An O atom (bonded to 1 Ga and 2 Zn; 3.27 Å from the defect) at an O vacancy holding one H (charge -1; as H on metal; the missing O was bonded to 1 In and 3 Zn; nearest metals Zn at 1.7 Å, In at 2.0 Å, Zn at 2.3 Å, Zn at 3.1 Å and Zn at 3.2 Å) in low-density amorphous InGaZnO4 (4.75 g/cm³) was studied in HSE06 on r2SCAN geometries (remark: such values missed their lab check; a learned potential made the glass; it may ionize in a larger cell; metals trap two of the electrons, and in HSE06 such forms are almost never as stable as charge +1), where its ¹⁷O NMR quadrupolar coupling parameter C_Q equals 4.86 MHz.